Computed values

DFT (PBEsol) predicts that lanthanum scandium oxide in R-3c (remark: without LO-TO splitting) has a highest optical phonon frequency at Γ of 690 cm^-1.
rev-vdW-DF2 gives TiMoSe3Te in P2_1/m (uniaxial [100] strain of -0.5%) (remark: doubtful) a unit-cell edge length c of 12.52 Å.
WC gives platinum disulphide in Pa-3 a mean density of states in a window of roughly ±0.4 eV centred on EF of 0.636 states/eV per atom.
SevenNet-0 (machine-learned potential) gives ZnMgPI in P3m1 a c44 of 5.38 GPa, a Poisson's ratio νH in the Hill approximation of 0.375, a polycrystalline longitudinal elastic wave velocity vl of 3.463 km s⁻¹, a S-wave velocity of the polycrystalline material of 1.547 km s⁻¹ and an elastic-constant Debye temperature TD of 167.5 K.
DFT (PBE) gives A15 CoV3 (remark: doubtful) a mean density of states in a window of roughly ±0.2 eV centred on EF of 0.790 states/eV per atom.
SevenNet-0 (machine-learned potential) predicts that Nb2TaZrN4 in P4/mmm has an enthalpy of formation of -1.1 eV per atom.
r2SCAN meta-GGA predicts that LiCu3O2 in Pn-3m has a mean density of states in a window of roughly ±0.4 eV centred on EF of 0.724 states/eV per atom.
DFT (PBE) gives MnFeNi6 in P4/mmm (+1.5% biaxial strain in the (100) plane) a unit-cell edge length c of 7.217 Å, a volumetric mass density of 8.434 g/cm^3, a mean nearest-neighbour (NN) spacing of 2.496 Å, a distance from manganese to the closest atom in its first coordination shell of 2.514 Å and a longest Mn–X distance (X = first-shell neighbor) of 2.572 Å.